DD-RSH-CAM predicts that an interstitial magnesium atom in ferroelectric orthorhombic HfO2 (remark: the carriers may be the host's own; a lower state may be missing; this method missed its lab check) has a (+2/0) transition level above the valence band of 5.73 eV and a (+2/0) transition level below the conduction band of 1.38 eV.

DD-r2SCAN predicts that a boron dopant on a carbon site paired with a boron dopant on a silicon site in 4H-SiC (lowest-energy structure taken separately for each charge) (remark: the pair may not be bound; not checked against measurements) has a (−1/−2) double acceptor level above the valence band of 1.98 eV, a linear pressure coefficient of ε(-1/-2) − E_VBM of 2 meV/GPa and a pressure derivative of the (-1/-2) level depth below the conduction-band minimum of 1 meV/GPa.

DD-RSH-CAM gives an interstitial tantalum atom in molybdenite (MoS2) (P6_3/mmc, #194) (remark: a lower state may be missing; spin-orbit coupling matters here, and is left out; a less sure level; less sure for a partly filled d or f shell; a charge may not be stable; this method missed its lab check) a (+3/+2) triple donor level above the valence band of 0.13 eV, a (+3/+2) triple donor level below the conduction band of 1.33 eV, a (+2/+1) double donor level above the valence band of 1.03 eV, a (+2/+1) double donor level below the conduction band of 0.44 eV, a (+1/0) donor level above the valence band of 1.12 eV and a (+1/0) donor level below the conduction band of 0.35 eV.